r²SCAN+rVV10 gives the reaction RuO4 → RuO3* + O* (with further changes of bonds) on CoSi2(111) terminating in a Si-Co-Si sandwich layer, without adsorbates (simulation cell cross-section 1.10 nm²) (remark: a structure isn't fully relaxed; other bonds change too) a Bader charge of the reacting Si atom at the transition state of 1.33 e, a Bader charge of the reacting Ru atom at the transition state of 0.87 e and a Bader charge of the reacting O atom at the transition state of -1.38 e.
r²SCAN+rVV10 predicts that the reaction Si(NCO)4 → Si(NCO)3* + NCO* at a full inhibitor layer of aniline (bound by aniline → C6H6N* + ½ H2; 2.6 per nm²), less one molecule per cell, on Mo (110), bare (simulation cell cross-section 1.54 nm²) has a Bader charge of the reacting Si atom at the transition state of 2.21 e and a Bader charge of the reacting N atom at the transition state of -1.46 e.
r²SCAN+rVV10 gives the reaction HfCl4 → HfCl3* + Cl* (opening one of the surface's Si-O bonds) on α-cristobalite SiO2(101) surface with 4.9 OCH3 groups per nm² (simulation cell cross-section 1.63 nm²) a Bader charge of the reacting Si atom at the transition state of 3.26 e, a Bader charge of the reacting O atom at the transition state of -1.52 e, a Bader charge of the reacting Hf atom at the transition state of 2.56 e and a Bader charge of the reacting Cl atom at the transition state of -0.77 e.
r²SCAN+rVV10 gives the reaction Ru(tmm)(CO)3 → Ru(tmm)(CO)2* + CO* (Ru(tmm)(CO)3 = tricarbonyl(trimethylenemethane)ruthenium) at a full inhibitor layer of butanethiol (bound by BuSH → C4H9S* + H*; 4.4 per nm²), less one molecule per cell, on NiSi(010) without adsorbates, in the Pnma convention that takes b as the shortest axis (simulation cell cross-section 1.13 nm²) (remark: the reference layer relaxed to a lower form; the slab has a lower form) a Bader charge of the reacting Si atom at the transition state of 0.87 e, a Bader charge of the reacting Ru atom at the transition state of 0.81 e and a Bader charge of the reacting C atom at the transition state of 0.47 e.
r²SCAN+rVV10 predicts that the reaction SiH3(NSi2H6) → SiH3* + NSi2H6* at a full inhibitor layer of butanethiol (bound by BuSH → C4H9S* + ½ H2; 6.1 per nm²), less one molecule per cell, on W (110), bare (simulation cell cross-section 1.48 nm²) (remark: other bonds change too; the inhibitors move aside, over an unknown barrier; the reference layer relaxed to a lower form) has a Bader charge of the reacting Si atom at the transition state of 1.39 e and a Bader charge of the reacting N atom at the transition state of -2.22 e.